Computed values

- dissociation of adsorbed Al(N(CH3)3) into Al* and N(CH3)3* on Rh(111): r2SCAN+rVV10//rev-vdW-DF2 (remark: this method puts whole depositions too far uphill; the slab's lower magnetic state isn't used) ΔE of reaction with adsorbates at infinite separation 0.28 eV
- hydrogen interstitial (H_i) in a-In-Ga-Zn-O with In:Ga:Zn = 2:1:3, 162-atom model no. 3: DD-PBE0 + transition-state theory with r2SCAN prefactors (remark: a learned potential made the glass; the activation energy is too high, to judge by measurements) log10 D (cm²/s) at 100 °C, q = +1 -17.6, log10 D (cm²/s) at 200 °C, q = +1 -14.2, log10 D (cm²/s) at 300 °C, q = +1 -11.9, log10 D (cm²/s) at 400 °C, q = +1 -10.3
- Cu substituting for Al at the coincidence interface of RuAl(110) with Ti-terminated TiN(111), one solute atom per 1.64 nm², matched at 13:21 surface cells, rotated by 11.3°, TiN strained by 1.7% and -1.2%: DFT-PBEsol (remark: the same calculation in r2SCAN missed its lab check; an idealized interface, with no sites tried inside the TiN; the conductor would break within itself first) Rice-Wang change in work of separation per solute atom, solute on the TiN fracture surface (negative if embrittling) 1.86 eV
- Al (Fm-3m), free-standing 1.38 nm thick (111) film, 6 atomic layers: RPBE on rescaled r2SCAN geometries (remark: not checked against measurements) E − E_bulk per atom at 0 K 0.111 eV per atom, excess energy normalized by the nominal surface area at 0 K 0.75 J/m²
- reaction Nb(N(CH3)2)5(g) + 2 SiH3CH3(g) → NbSi2(s) + 5 CH3NCH2(g) + 9/2 H2(g) + 2 CH4(g): optB88-vdW//rev-vdW-DF2 (remark: this method missed its lab check, putting depositions too far uphill) ΔE_el for the reaction 4.63 eV, Gibbs reaction energy at 200 °C, all gases at 1 bar each -1.80 eV, Gibbs reaction energy at 300 °C, all gases at 1 bar each -2.97 eV, Gibbs reaction energy at 400 °C, all gases at 1 bar each -4.14 eV
- hexagonal niobium diboride, r2SCAN-optimized geometry: PBEsol + Boltzmann transport with a constant relaxation time (remark: the same calculation in r2SCAN missed its lab check on Hall coefficients for a constant mean free path) ordinary Hall effect (OHE) coefficient in a weak a-axis magnetic field at 295 K (negative for electrons) -1.30 ×10⁻¹⁰ m³/C, low-field ordinary Hall coeff. (295 K, B ∥ c, n-type negative) -0.776 ×10⁻¹⁰ m³/C, orientationally averaged weak-field ordinary Hall coefficient at 295 K -1.13 ×10⁻¹⁰ m³/C
- CH3I adsorbed on the hydroxylated (0001) surface of α-Al2O3, with 15.3 bridging OH groups per nm², associative (non-dissociative) adsorption at 0.73 nm⁻²: ωB97M-V//r2SCAN+rVV10 (remark: not checked against measurements) energy of adsorption, negative when adsorption is favorable -0.43 eV
- β-Ga2O3 (C2/m), Sn on Ga's site, in its lowest form at each charge: DFT-r2SCAN (remark: not checked against measurements) algebraically smallest eigenvalue of P_ij, the elastic dipole tensor, in the +1 charge state with E_F at the valence-band edge (positive if the crystal expands) 5.8 eV, middle principal elastic dipole moment at charge +1, Fermi level at VBM (sign convention: positive expands the crystal) 7.6 eV, most positive principal value of the elastic dipole tensor for charge state +1, Fermi level pinned at the VBM (positive for an expansive defect) 8.4 eV
- amorphous InGaZnO4, H atom (of a hydroxyl; nearest O at 0.989 and 1.69 Å; its O has Zn at 2.02 Å (which has 5 O), Zn at 2.14 Å (4 O), In at 2.40 Å (6 O)) at interstitial H (charge -1; as a hydroxyl; nearest metals Zn at 2.4 Å, Zn at 2.4 Å, Zn at 2.5 Å, In at 2.7 Å and Ga at 2.8 Å): LAK on r2SCAN geometries (remark: such values missed their lab check, which had only other elements; a learned potential made the glass; metals trap two of the electrons, and in HSE06 such forms are almost never as stable as charge +1; includes a lasting rearrangement of the glass) ²H quadrupole coupling C_Q (eQV_zz/h) 0.216 MHz, EFG asymmetry parameter η 0.04
- reaction AlCpCl* → AlCl* + (Cp)* on Al/Rh-terminated RhAl(110): harmonic transition-state theory on optB88-vdW//rev-vdW-DF2 (remark: the same calculation in rev-vdW-DF2 missed its lab check on barriers) log10(k_1/s⁻¹), forward step, T = 200 °C 11.0, log10(k_1/s⁻¹), forward step, T = 300 °C 11.4, log10(k_1/s⁻¹), forward step, T = 400 °C 11.7, log10 of the reverse rate constant in s⁻¹ at 300 °C, per site at unit coverages 10.3
- gas-phase reaction [NiBr2]2 → 2 NiBr2: ωB97M-V//PBE0-D3(BJ) (remark: not checked against measurements; spin-contaminated; a ground state's spin is unsure) heat of dissociation at 298 K 128.7 kJ mol⁻¹, ΔG_rxn at 298 K and 1 bar 84 kJ mol⁻¹, ΔG_rxn at 500 K and 1 bar 53 kJ mol⁻¹, ΔG_rxn at 700 K and 1 bar 22 kJ mol⁻¹
- clean copper (111) surface, reaction C5H4N* + H2O → pyridine + OH* at a full inhibitor layer of pyridine (bound by pyridine → C5H4N* + ½ H2; 4.7 per nm²), A = 1.48 nm² per cell: RPBE//r2SCAN+rVV10 (remark: r2SCAN+rVV10 missed its lab check on layers' densities and losses) ΔE_rxn (separated reactants → adsorbed products) 0.14 eV, energy of the separated products relative to the separated reactants -1.06 eV, energy of desorption of the volatile product -1.19 eV
- HF-assisted Si(NH2)3-NH2 + H2O reaction (aqueous Si–N cleavage, silicon nitride cluster model), 3 extra explicit H2O, [etchant] = 1 M, associative pathway: PBE0-D3(BJ)/SMD//B3LYP-D4 (remark: this method missed its lab check) G_rel of the reactant complex (RC) at 25 °C, with the infinitely separated reactants set to zero -8.1 kJ mol⁻¹, Gibbs free energy of the first transition state (Si-O bond formation) relative to the separated reactants at 25 °C 22.6 kJ mol⁻¹, Gibbs free energy of the first intermediate (adduct) relative to the separated reactants at 25 °C -10.8 kJ mol⁻¹, Gibbs free energy of the second intermediate (adduct) relative to the separated reactants at 25 °C -7.2 kJ mol⁻¹, TS2 free energy vs. free reactants (2 H transfers, 25 °C) 1.6 kJ mol⁻¹, relative free energy ΔG of the adduct INT3 at 25 °C with the separated reactants as reference -12.6 kJ mol⁻¹
- gas-phase dissociative ionization e⁻ + Zr(MeCp)2Me(OMe) → Zr(MeCp)2Me + OCH3⁺ (rearranged) + 2 e⁻: B2GP-PLYP-D3(BJ)//ωB97X-D3(BJ) (remark: not checked against measurements) thermochemical threshold E_th(0 K) 11.64 eV
- amorphous SiO2 with 4.1 OH per nm², reaction O-H* + Ru(PhEt)(Et-chd) → O-Ru(Et-chd)(PhEt·H)* (Ru(PhEt)(Et-chd) = (1-ethyl-1,4-cyclohexadiene)(ethylbenzene)ruthenium), 1.45 nm² cell, gas at 10 Pa: transition-state theory on r2SCAN+rVV10 (remark: this method missed its lab check on sticking probabilities; a lower path may exist; an approximate top, which may be no true saddle; one patch of a glass that a learned potential made; the adsorbed and transition states count from slightly different forms of the surface; the product can fall back, so it assumes a further step that takes 1 s; the slab has a lower form; with estimated vibrations) base-10 logarithm of the per-site net rate in s⁻¹ at 150 °C, assuming no competing reactions -6.1, base-10 logarithm of the per-site net rate in s⁻¹ at 250 °C, assuming no competing reactions -7.9, base-10 logarithm of the per-site net rate in s⁻¹ at 350 °C, assuming no competing reactions -9.1, base-10 logarithm of the per-site net rate in s⁻¹ at 450 °C, assuming no competing reactions -9.9
- Sc in place of one Ru atom 1.3 Å below the Al-terminated RuAl(100) surface: RPBE on rescaled rev-vdW-DF2 geometries (remark: the same calculation in rev-vdW-DF2 missed its lab check on pure metals) formation energy of substitutional Sc on the Ru site (referenced to the elemental solids) 1.07 eV, segregation energy relative to the equivalent site 4.3 Å below the surface (negative if this site is favored) 0.77 eV
- AbA BcB CbC BaB polytype of 4-layer WS2, site letters run upward through the stack, cations lowercase and anions uppercase: r2SCAN+rVV10 (remark: not checked against measurements) interlayer binding energy E_b per interface 22.34 meV/Å^2, electrostatic potential difference (vacuum above minus vacuum below) -108.1 mV, out-of-plane polarization P_2D (positive upward) -0.957 pC/m
- oxygen interstitial (O_i) in a-In-Ga-Zn-O with In:Ga:Zn = 1:4:1, charge 0, as a peroxide ion, with O bonded to Ga at 2.03 Å, Ga at 2.10 Å, and O bonded to Zn at 2.03 Å, In at 2.17 Å, In at 2.25 Å: DFT-r2SCAN (remark: a learned potential made the glass) r(O–O) 1.466 Å, highest harmonic wavenumber of the defect with the host atoms frozen 928 cm^-1, mean q_Bader of that O -0.72 e
- gaseous CuH(hfac), name: (hexafluoroacetylacetonato)hydridocopper: ωB97M-V//ωB97X-D3(BJ) Cu 3d contribution to the orbital occupied by the extra electron at the optimized anion geometry 56 %, Cu 4s contribution to the orbital occupied by the extra electron at the optimized anion geometry 24 %, H 1s contribution to the orbital occupied by the extra electron at the optimized anion geometry 13 %, O 2p contribution to the orbital occupied by the extra electron at the optimized anion geometry 4 %, r.m.s. radius of the attached electron's orbital in the geometry-optimised anion 1.4 Å
- near-interfacial O vacancy in the am-Al2O3/ZnO(11-20) heterostructure, 2.1 Å into the amorphous Al2O3 from interface 1, total charge +1, reaction: H in the O vacancy → the vacancy + H on a nearby anion: HISS (remark: one path at one site in one model; an end point may not be fully relaxed; not checked against measurements) forward activation energy 2.98 eV
- AlH(CH3)F* dissociation into AlHF* and CH3* on the Al/Ir-terminated IrAl(110) surface: harmonic transition-state theory on rev-vdW-DF2 (remark: this method missed its lab check on barriers; a bond is so stretched that an adsorbate may be little more than its pieces) log10(k_1/s⁻¹), forward step, T = 200 °C 2.6, log10(k_1/s⁻¹), forward step, T = 300 °C 4.3, log10(k_1/s⁻¹), forward step, T = 400 °C 5.5, log10 of the reverse rate constant in s⁻¹ at 300 °C, per site at unit coverages 5.7
- amorphous RuO2 film on Ru(0001) bearing 3.8 OH/nm² (model of the native oxide on Ru), reaction Ru(tmm)(CO)3 → C7H5O3Ru* + H* (by C-H scission; Ru(tmm)(CO)3 = tricarbonyl(trimethylenemethane)ruthenium), 10 Pa gas pressure, 1.57 nm² cell: transition-state theory on optB88-vdW//r2SCAN+rVV10 (remark: r2SCAN+rVV10 missed its lab check on sticking probabilities; a by-product's leaving isn't counted; includes a change of the surface's moments; its electronic state is in doubt; one patch of a glass that a learned potential made; the adsorbed molecule has a nearly broken bond; the product can fall back, so it assumes a further step that takes 1 s; with estimated vibrations) base-10 logarithm of the per-site net rate in s⁻¹ at 150 °C, assuming no competing reactions -14.2, base-10 logarithm of the per-site net rate in s⁻¹ at 250 °C, assuming no competing reactions -14.2, base-10 logarithm of the per-site net rate in s⁻¹ at 350 °C, assuming no competing reactions -14.2, base-10 logarithm of the per-site net rate in s⁻¹ at 450 °C, assuming no competing reactions -14.2
- a-La2Si2O7, reaction Si-O + H2O → Si-OH + H-O of one molecule with one Si-O bond, at one 1.62 Å bond picked for a low product, with the attacked Si bonded to 4 O, and the leaving O to 1 Si and 2 La at angles of 100° and 145° to the bond, in the product: r2SCAN+rVV10 (remark: a learned potential made the glass; other bonds change too) d(Si–O) between the attacked and leaving atoms 3.34 Å, distance between the attacked Si and the O of the molecule 1.66 Å, O–H distance (O from the molecule, H the transferred atom) 2.99 Å, distance between the leaving O and the transferred H 0.98 Å
- the reaction CH3C(O)O* → CH2C(O)O* + H* on Ir(111): RPBE//rev-vdW-DF2 activation energy from the adsorbed reactant 1.68 eV